the TlPS$_3$(110) surface (Immm, orthorhombic) (film thickness 10.2 Å) was studied in DFT-HSE06, where its mean nearest-neighbour distance equals 2.255 Å, its z$_{max}$ − z$_{min}$ of the slab's atomic positions equals 7.962 Å and its smallest interatomic separation equals 1.969 Å.
Within DFT-r2SCAN, the WIr$_3$(001) surface (Pmmn, orthorhombic) (film thickness 9.6 Å) is found to have a mean nearest-neighbour distance of 2.660 Å, a z$_{max}$ − z$_{min}$ of the slab's atomic positions of 7.757 Å and a smallest interatomic separation of 2.637 Å.
the LuPb$_2$(101) surface (I4/mmm, tetragonal) (film thickness 14.5 Å) was studied in DFT-r2SCAN, where its mean nearest-neighbour distance equals 3.189 Å, its z$_{max}$ − z$_{min}$ of the slab's atomic positions equals 13.43 Å and its smallest interatomic separation equals 3.096 Å.
A (110) film of MoRu3Si2 (about 8 Å thick (on the ordered crystal's own axes), with Pt for the outermost Ru) was studied in DFT-PBEsol, where its mean nearest-neighbour distance equals 2.456 Å, its separation of the outermost nuclei along the surface normal equals 6.558 Å and its distance from a substituent to the closest unsubstituted atom of the slab equals 2.399 Å.
Within DFT-r2SCAN, the Zr$_2$TiIr$_2$In$_3$(010) surface (Amm2, orthorhombic) (film thickness 6.4 Å) is found to have a mean nearest-neighbour distance of 2.654 Å, a z$_{max}$ − z$_{min}$ of the slab's atomic positions of 4.933 Å and a smallest interatomic separation of 2.515 Å.
The (110) surface of RuSn4 (Ccce) (10.9 Å film) was studied in DFT-PBEsol, where its mean nearest-neighbour distance equals 2.668 Å, its z$_{max}$ − z$_{min}$ of the slab's atomic positions equals 9.986 Å and its smallest interatomic separation equals 2.610 Å.
the Ni$_2$CuAl$_4$(010) surface (Amm2, orthorhombic) (film thickness 5.5 Å) was studied in DFT-r2SCAN (remark: doubtful: the cells may differ in a second way, such as a distortion that only some of them made, so their differences needn't come from the stated change), where its mean nearest-neighbour distance equals 2.401 Å and its z$_{max}$ − z$_{min}$ of the slab's atomic positions equals 5.589 Å.
Within DFT-PBEsol, a film, in (110) orientation, of ZrAuGa (~13 Å thick, outermost Ga replaced by Tl) is found to have a mean nearest-neighbour distance of 2.704 Å, a separation of the outermost nuclei along the surface normal of 12.36 Å and a distance from a substituent to the closest unsubstituted atom of the slab of 2.931 Å.
Within DFT-r2SCAN, the Ir$_5$Rh$_4$(100) surface (I4/mmm, tetragonal) (film thickness 8.1 Å) is found to have a mean nearest-neighbour distance of 2.589 Å, a z$_{max}$ − z$_{min}$ of the slab's atomic positions of 6.511 Å and a smallest interatomic separation of 2.551 Å.
The (0001) surface of Pd3In (P63/mmc) (20.4 Å film) was studied in DFT-r2SCAN, where its mean nearest-neighbour distance equals 2.799 Å, its z$_{max}$ − z$_{min}$ of the slab's atomic positions equals 18.28 Å and its smallest interatomic separation equals 2.783 Å.
Within DFT-PBEsol, the (100) surface of GdOs2Si2 (I4/mmm) (6.2 Å film) is found to have a mean nearest-neighbour distance of 2.510 Å, a z$_{max}$ − z$_{min}$ of the slab's atomic positions of 4.229 Å and a smallest interatomic separation of 2.321 Å.
The (100) surface of HfPt8 (I4/mmm) (12.6 Å film) was studied in DFT-r2SCAN, where its mean nearest-neighbour distance equals 2.741 Å, its z$_{max}$ − z$_{min}$ of the slab's atomic positions equals 11.12 Å and its smallest interatomic separation equals 2.721 Å.
The (0001) surface of D024 ZrPt3 (P63/mmc) (11.5 Å film) was studied in DFT-r2SCAN, where its mean nearest-neighbour distance equals 2.792 Å, its z$_{max}$ − z$_{min}$ of the slab's atomic positions equals 9.230 Å and its smallest interatomic separation equals 2.775 Å.
A film, in (110) orientation, of CuAl$_5$ (parent-cubic {111} orientation, thickness of about 9 Å, with replacement of the outermost aluminum by indium) was studied in DFT-PBEsol, where its mean nearest-neighbour distance equals 2.742 Å, its separation of the outermost nuclei along the surface normal equals 10.07 Å and its distance from a substituent to the closest unsubstituted atom of the slab equals 2.763 Å.
the zircon-type EuCrO$_4$(100) surface (film thickness 10.9 Å) was studied in DFT-PBEsol, where its mean nearest-neighbour distance equals 1.776 Å, its z$_{max}$ − z$_{min}$ of the slab's atomic positions equals 9.864 Å and its smallest interatomic separation equals 1.624 Å.
Within DFT-HSE06, the Ga$_6$P$_5$As(10$\bar{1}$0) surface (P31m, trigonal) (film thickness 11.6 Å) is found to have a mean nearest-neighbour distance of 2.342 Å, a z$_{max}$ − z$_{min}$ of the slab's atomic positions of 10.06 Å and a smallest interatomic separation of 2.295 Å.
A (100) film of InGaN2 (about 8 Å thick ({11-20} on the underlying hexagonal axes), with Sc for the outermost In) was studied in DFT-PBEsol, where its mean nearest-neighbour distance equals 1.959 Å, its separation of the outermost nuclei along the surface normal equals 6.763 Å and its distance from a substituent to the closest unsubstituted atom of the slab equals 1.995 Å.
The (100) surface of CdHg2Zn2Te5 (I-4m2) (6.7 Å film) was studied in DFT-HSE06, where its mean nearest-neighbour distance equals 2.702 Å, its z$_{max}$ − z$_{min}$ of the slab's atomic positions equals 4.995 Å and its smallest interatomic separation equals 2.618 Å.
Within DFT-r2SCAN, the WSb$_2$S(010) surface (C2/m, monoclinic) (film thickness 4.8 Å) is found to have a mean nearest-neighbour distance of 2.553 Å, a z$_{max}$ − z$_{min}$ of the slab's atomic positions of 3.662 Å and a smallest interatomic separation of 2.296 Å.
the WPtCu(100) surface (P4/nmm, tetragonal) (film thickness 6.9 Å) was studied in DFT-r2SCAN, where its mean nearest-neighbour distance equals 2.561 Å, its z$_{max}$ − z$_{min}$ of the slab's atomic positions equals 5.422 Å and its smallest interatomic separation equals 2.405 Å.
the TiPt$_2$Zn$_2$(110) surface (C2/m, monoclinic) (film thickness 9.8 Å) was studied in DFT-r2SCAN, where its mean nearest-neighbour distance equals 2.570 Å, its z$_{max}$ − z$_{min}$ of the slab's atomic positions equals 8.864 Å and its smallest interatomic separation equals 2.502 Å.
The (110) surface of Mn2As (F-43m) (9.7 Å film) was studied in DFT-PBEsol (remark: doubtful), where its mean nearest-neighbour distance equals 2.339 Å, its z$_{max}$ − z$_{min}$ of the slab's atomic positions equals 8.035 Å and its smallest interatomic separation equals 2.257 Å.
the Ti$_5$In$_2$Sb(100) surface (I4/mmm, tetragonal) (film thickness 8.3 Å) was studied in DFT-r2SCAN, where its mean nearest-neighbour distance equals 2.844 Å, its z$_{max}$ − z$_{min}$ of the slab's atomic positions equals 6.676 Å and its smallest interatomic separation equals 2.766 Å.
Within DFT-r2SCAN, the GaSn$_2$Sb(110) surface (I$\bar{4}$2d, tetragonal) (film thickness 11.2 Å) is found to have a mean nearest-neighbour distance of 2.705 Å, a z$_{max}$ − z$_{min}$ of the slab's atomic positions of 9.916 Å and a smallest interatomic separation of 2.629 Å.
Within DFT-HSE06, the Cs$_2$PdTe$_2$(010) surface (Immm, orthorhombic) (film thickness 16.4 Å) is found to have a mean nearest-neighbour distance of 3.077 Å, a z$_{max}$ − z$_{min}$ of the slab's atomic positions of 15.65 Å and a smallest interatomic separation of 2.664 Å.
A (10-10) film of V2W (about 11 Å thick ({211} on the underlying cubic axes), with Nb for the outermost V) was studied in DFT-PBEsol, where its mean nearest-neighbour distance equals 2.594 Å, its separation of the outermost nuclei along the surface normal equals 9.991 Å and its distance from a substituent to the closest unsubstituted atom of the slab equals 2.650 Å.
Within DFT-r2SCAN, the (10-10) surface of Nb2V3Al (P63/mmc) (8.4 Å film) is found to have a mean nearest-neighbour distance of 2.512 Å, a z$_{max}$ − z$_{min}$ of the slab's atomic positions of 7.320 Å and a smallest interatomic separation of 1.872 Å.
Within DFT-r2SCAN, the (001) surface of PtSbAs (P213) (12.4 Å film) is found to have a mean nearest-neighbour distance of 2.525 Å, a z$_{max}$ − z$_{min}$ of the slab's atomic positions of 10.86 Å and a smallest interatomic separation of 2.433 Å.
Within DFT-PBEsol, a film, in (001) orientation, of molybdenum disilicide (~8 Å thick, outermost Si replaced by Ge) is found to have a mean nearest-neighbour distance of 2.596 Å, a separation of the outermost nuclei along the surface normal of 6.630 Å and a distance from a substituent to the closest unsubstituted atom of the slab of 2.653 Å.
Within DFT-HSE06, the Cs$_2$PbCl$_2$At$_2$(100) surface (I4/mmm, tetragonal) (film thickness 5.7 Å) is found to have a mean nearest-neighbour distance of 3.102 Å, a z$_{max}$ − z$_{min}$ of the slab's atomic positions of 3.331 Å and a smallest interatomic separation of 2.671 Å.
The (010) surface of BaVS3 (Cmc21) (5.7 Å film) was studied in DFT-PBEsol, where its mean nearest-neighbour distance equals 2.415 Å, its z$_{max}$ − z$_{min}$ of the slab's atomic positions equals 3.811 Å and its smallest interatomic separation equals 2.191 Å.
the La$_2$Pd$_2$Cu(100) surface (Immm, orthorhombic) (film thickness 6.8 Å) was studied in DFT-PBEsol, where its mean nearest-neighbour distance equals 2.688 Å, its z$_{max}$ − z$_{min}$ of the slab's atomic positions equals 4.732 Å and its smallest interatomic separation equals 2.544 Å.